Computed values

LDA run on 1T-palladium ditelluride, N-on-Te substitution (N_{Te}), site fraction 1/18 (remark: doubtful: it includes the strain energy of another functional's geometry) finished: ΔE_sub = 3.34 eV
r²SCAN run on orthorhombic Fr2Ni3S4 in Fmmm, neutral vacancy on the Ni sublattice (V_{Ni}) (site 1 of 2), 36-atom simulation cell, with respect to the elemental phases finished: formation energy E_f = 2.31 eV
MACE-MPA-0 (machine-learned potential) run on Sc4TiO4Se4 in C2/m, (001) surface, 16.2 Å film finished: specific surface energy = 0.58 J/m²
r²SCAN run on Sc4Pd3Zn in P4/mmm, neutral Sc vacancy (next to 8 Pd and 6 Sc), 32-atom cell, from the pure elements finished: formation energy E_f = 2.35 eV
r²SCAN run on Sr2Rh5Sb4 in Fmmm, Ge substituting for Sb, 1 in 12 (remark: doubtful: a reported test of magnetic order or of stability may not show what is said of it) finished: DOS within ~0.4 eV of E_F = 0.489 states/eV per atom
r²SCAN run on HfNb3C2N2 in Cm, (010) surface, 4.6 Å film finished: avg. NN distance r_NN = 2.040 Å, slab thickness between the outermost nuclei = 3.035 Å, shortest interatomic distance d_min = 1.944 Å
r²SCAN run on tetragonal Bi8Ca4Ni3 in P-4m2, neutral vacancy on the Ca sublattice (V_{Ca}) (11-fold site), 30-atom simulation cell, with respect to the elemental phases finished: formation energy E_f = 2.70 eV
SCAN+rVV10 run on orthorhombic SSbSc2 (001) surface in Pnma, 19.6 Å thin film (remark: doubtful: it includes the strain energy of another functional's geometry) finished: specific surface energy = 1.61 J/m²